Calculations on hexagonal GaCs3Te3 (space group P-62m) with r2SCAN+rVV10 yield a density of 4.22 g/cm³ and a cohesive energy of 2.91 eV/atom.
Measurements on Cu2GeTe3 (phase not stated) find a density of 5.92 g/cm³. With r2SCAN, we obtain for orthorhombic Cu2GeTe3 (space group Imm2) a density of 6.01 g/cm³, an energy above competing phases of 10 meV/atom, a cohesive energy of 3.20 eV/atom and a states at Fermi level of 0.16 per eV per atom.